{"formula": "Pca2_1 ZrO₂:Sn with 3.12% Sn on the cation sublattice and 1.56% uncompensated O vacancies on the O sublattice", "case": "cell and ions relaxed to zero stress, single Zr₃₁SnO₆₃ SQS cell", "xc": "r2SCAN+rVV10", "Q_Bader(Sn), mean [e]": 1.47, "Q_Bader(Zr), mean [e]": 2.69, "Q_Bader(O), mean [e]": -1.34}